Q: What does rev-vdW-DF2//r2SCAN+rVV10 give for the reaction H(g) → H(surface) on H/β-Ga₂O₃(010) (reconstructed, no other adsorbates, H coverage 20.4 nm⁻²) (A = 1.37 nm² per surface cell) (remark: not checked against measurements; a rebuilt layer, which a real surface needn't reach)?
A: The mean reaction energy (from zero up to this coverage) is -2.62 eV.